Within HSE06 ΔSCF on r²SCAN+rVV10 geometries, a C atom (in C3H9HfNO; bonded to 3 H and C) of the adsorbed product of the step (O)2Hf(NEtMe)2* + H2O → (O)2Hf(NEtMe)(OH)* + HNEtMe (earlier: Hf(NEtMe)4 binds at O-H and loses NEtMe as HNEtMe, then the grafted group loses NEtMe as HNEtMe to another O-H) on amorphous SiO₂ with a surface OH density of 4.1 nm⁻² (0.69 nm⁻² coverage) (remark: not checked against measurements; one small patch, and a learned potential made the glass; the surface is metastable, as it has a lower form; the product may have lower forms) is found to have a C 1s core-level shift (CLS) relative to the C atom with 3 H and one C as nearest neighbors in the free Hf(NEtMe)4 molecule of -0.13 eV. Within PBEsol ΔSCF on r²SCAN+rVV10 geometries, a C atom (bonded to 2 H and 2 C; one of 2 alike) of intact adsorbed BuOH on Ru(0001) slab with an ordered (2×2) overlayer of O adatoms in threefold hcp positions (¼ monolayer) (0.99 nm⁻² coverage) (remark: not checked against measurements; the hole is probably overscreened in this small cell) is found to have a core-level C 1s binding-energy shift (relative to C bonded to 2 H and 2 C in gaseous BuOH, 1.52 and 1.52 Å from its heavy neighbours, after adding the adsorbate-free surface's work function) of -0.60 eV. A C atom (bonded to 3 H and C; one of 6 alike) of intact adsorbed SiH2(NHtBu)2 on clean α-Al₂O₃(0001) slab (0.73 nm⁻² coverage) was studied in PBEsol ΔSCF on r²SCAN+rVV10 geometries (remark: not checked against measurements; partly dissociated, with a bond stretched by over 18%; a bond of the surface opens), where its core-level C 1s binding-energy shift (relative to C bonded to 3 H and C in gaseous SiH2(NHtBu)2) equals -0.45 eV. A C atom (bonded to 2 H, C and I) of intact adsorbed EtI on amorphous HfO2 with 6.7 OH per nm² (coverage 0.84 per nm²) was studied in HSE06 ΔSCF on r²SCAN+rVV10 geometries (remark: not checked against measurements; one small patch, and a learned potential made the glass), where its core-level C 1s binding-energy shift (relative to C bonded to 2 H, C and I in gaseous EtI) equals -1.27 eV. A C atom (in C2H6N; bonded to 3 H and N; one of 4 alike) of reacted Sn(NMe2)4 (split into C4H12Cl2N2Sn (with Cl2 from the slab, with no bond to the surface) and 2 × C2H6N (on Si)) on silicon (100) surface in the 2×1 reconstruction with one chlorine atom bonded to each dimer atom (0.85 nm⁻² coverage) was studied in PBEsol ΔSCF on r²SCAN+rVV10 geometries (remark: not checked against measurements; other products may be lower), where its XPS chemical shift of C 1s relative to carbon bonded to 3 H and N in gaseous tetrakis(dimethylamino)tin equals -0.72 eV.